Simulation summary

Formula	System	Method	Remark	Result
the Al vacancy on Al-terminated I4/mmm Al4Ca(112)	ideal cut, lowest-energy termination	DFT (r2SCAN)	not checked against measurements; uses lower magnetic states in which it wasn't relaxed	effective formation energy, measured from the perfectly stoichiometric bulk crystal at 300 °C 0.87 eV
gas-phase dissociative electron attachment e⁻ + SnH2(OMe)2 → SnH(OMe)2⁻ + H	-	ωB97M-V//ωB97X-D3(BJ)	not checked against measurements	thermodynamic energy threshold E_thr at 0 K 0.49 eV
gaseous Zr(OtBu)	name: (tert-butoxo)zirconium	ωB97M-V//ωB97X-D3(BJ)	-	contribution of zirconium 5s atomic orbitals to the molecular orbital that loses an electron on vertical ionization 87 %; contribution of zirconium 4d atomic orbitals to the molecular orbital that loses an electron on vertical ionization 9 %; fraction of the vertically ionized orbital outside the occupied free-atom shells 4 %; r_rms of the orbital vacated on vertical ionisation 2.1 Å
V_In + 3 H near the a-Al₂O₃/a-In₃GaZn₂O₈ interface	2.3 Å from interface 1 on the amorphous In₃GaZn₂O₈ side	TASK	one site in one model; shallow levels aren't counted	thermodynamically stable charge state with E_F at the valence band maximum of amorphous In₃GaZn₂O₈ 2 e; stable charge q with the Fermi energy at the amorphous In₃GaZn₂O₈ conduction-band edge 0.00 e
α-cristobalite SiO₂(101) at a single-silanol coverage of 4.9 groups/nm²	etch step (*O)HfF3 + HF(g) + H2O(g) → *OH + HfF4(g) + H2O(g) (HF breaking the last Hf-O back bond, with H2O as the proton's relay; once the site has reacted with 2 HF; Hf in place of the reacting Si atom; the site also has a dative bond to *OH), 1.63 nm² supercell	r²SCAN+rVV10	the reference surface relaxed to a lower form	length of the newly formed O–H bond in the product 0.97 Å
reaction 3 Rh(C2H4)2Cp(g) + 4 SiH3N(CH3)2(g) → Rh3Si4(s) + 3 CpH(g) + 4 CH3NCH2(g) + 6 C2H4(g) + 13/2 H2(g)	-	RPBE//rev-vdW-DF2	this method missed its lab check, putting depositions too far uphill	E_elec(products) − E_elec(reactants) -0.09 eV; ΔG_rxn (200 °C, each gas at 1 bar) -9.20 eV; ΔG_rxn (300 °C, each gas at 1 bar) -10.89 eV; ΔG_rxn (400 °C, each gas at 1 bar) -12.56 eV
H_i near the SiO₂/Si(001) interface in model 2	7.3 Å into Si from interface 1, 2 Si bonds at q = +1, 1 Si bonds at q = -1	TASK	one site in one model; its depth differs with its charge; the same calculation in HSE06 missed its lab check	defect level (+1/-1) above E_V of silicon 0.65 eV
GaN (wurtzite), Mg content 25% and Ge content 25% of cation sites	σ = 0, single SQS configuration, Ga₂₄Mg₁₂Ge₁₂N₄₈	hybrid DFT (HSE06)	this method missed its lab check	calculated E_gap (counting any defect levels) 2.5 eV